HSE12s predicts that the (100) facet of Ir-Co compound Ir3Co (Imm2, no. 44) (4.0 Å thin film) (remark: doubtful: it includes the strain energy of another functional's geometry) has a surface energy σ of 2.9 J/m^2.

PET-OMat-S (machine-learned potential) predicts that the (110) facet of cesium strontium tin sulfide (Cs2SrSn2S4) (C2/m, no. 12) (7.9 Å thin film) has a surface energy σ of 0.1 J/m^2.

DFT (PBEsol) predicts that an ordered In0.4Ga0.2Al0.4Sb(100) slab (I-4m2, no. 119) (4.5 Å thin film) has a surface energy σ of 0.5 J/m^2.

r2SCAN+SOC gives the (010) facet of Hf-In compound HfIn2 (Cmmm, no. 65) (13.5 Å thin film) (remark: doubtful: it includes the strain energy of another functional's geometry) a surface energy σ of 1.2 J/m^2.

DFT (PBEsol) gives an ordered Cd0.5Hg0.5S(10-10) slab (R-3m, no. 166) (5.9 Å thin film) a surface energy σ of 0.3 J/m^2.

r2SCAN meta-GGA gives the (001) facet of palladium gold indium antimonide (Pd6Au3In2Sb) (Immm, no. 71) (19.3 Å thin film) a surface energy σ of 1.2 J/m^2.

WC gives the (101) surface of NbRh (P4/mmm) (11.4 Å film) (remark: doubtful: it includes the strain energy of another functional's geometry) a surface energy σ of 2.4 J/m^2.

MACE-MPA-0 (machine-learned potential) gives the (100) surface of CaMgIn (P4/nmm) (13.3 Å film) a surface energy σ of 0.7 J/m^2.

DFT-LDA gives an ordered Hg0.25Zn0.75S0.75Te0.25(11-20) slab (P3m1, no. 156) (4.0 Å thin film) (remark: doubtful: it includes the strain energy of another functional's geometry) a surface energy σ of 0.3 J/m^2.

r2SCAN meta-GGA predicts that an InSbSe2(10-10) slab (R-3m, no. 166) (4.8 Å thin film) has a surface energy σ of 0.2 J/m^2.

DFT-LDA gives a pyrite-type PbO2(001) slab (8.1 Å thin film) (remark: doubtful: it includes the strain energy of another functional's geometry) a surface energy σ of 1.4 J/m^2.

DFT-LDA gives the (010) facet of potassium zirconium fluoride (K2ZrF6) (C2/c, no. 15) (11.4 Å thin film) (remark: doubtful: it includes the strain energy of another functional's geometry) a surface energy σ of 0.4 J/m^2.

WC gives an ordered PbSe0.5Te0.5(100) slab (Pmn2_1, no. 31) (6.8 Å thin film) (remark: doubtful: it includes the strain energy of another functional's geometry) a surface energy σ of 0.5 J/m^2.

HSEsol gives the (010) facet of gold zinc germanide (Au4ZnGe) (Fddd, no. 70) (8.9 Å thin film) (remark: doubtful: it includes the strain energy of another functional's geometry) a surface energy σ of 1.0 J/m^2.

optB88-vdW predicts that the (010) surface of CuMoO4-III (P-1) (9.7 Å film) (remark: not the ground state; doubtful: it includes the strain energy of another functional's geometry) has a surface energy σ of 1.0 J/m^2.

DFT-LDA predicts that the (10-10) surface of Y3PtZn3Si2 (P-62m) (11.7 Å film) (remark: doubtful: it includes the strain energy of another functional's geometry) has a surface energy σ of 1.6 J/m^2.

DFT (PBEsol) gives a ZnSnSbBi(11-20) slab (R3m, no. 160) (4.5 Å thin film) a surface energy σ of 0.4 J/m^2.

BEEF-vdW predicts that the (110) facet of Co-Pd-Al compound Co4PdAl5 (P4/mmm, no. 123) (4.0 Å thin film) (remark: doubtful: it includes the strain energy of another functional's geometry) has a surface energy σ of 2.1 J/m^2.

rev-vdW-DF2 predicts that the (010) surface of Mg2ZnTe3 (Cc) (20.1 Å film) (remark: doubtful: it includes the strain energy of another functional's geometry) has a surface energy σ of 0.4 J/m^2.

HSE06 hybrid DFT gives a Ti4NbCN4(110) slab (I4/mmm, no. 139) (8.5 Å thin film) (remark: doubtful: it includes the strain energy of another functional's geometry) a surface energy σ of 1.4 J/m^2.

DFT-LDA predicts that the (010) surface of Ti2ZnGe3 (Amm2) (9.1 Å film) (remark: doubtful: it includes the strain energy of another functional's geometry) has a surface energy σ of 2.2 J/m^2.

r2SCAN+rVV10 gives the (100) facet of sodium osmium oxide (NaOsO3) (Pnma, no. 62) (10.7 Å thin film) (remark: doubtful: it includes the strain energy of another functional's geometry) a surface energy σ of 1.5 J/m^2.

HSEsol predicts that the (100) surface of CaScPt2Al (I-4m2) (12.5 Å film) (remark: doubtful: it includes the strain energy of another functional's geometry) has a surface energy σ of 1.3 J/m^2.

SG4 gives the (10-11) facet of La-Pd-In compound La2Pd6In (P-3m1, no. 164) (7.7 Å thin film) (remark: doubtful: it includes the strain energy of another functional's geometry) a surface energy σ of 1.2 J/m^2.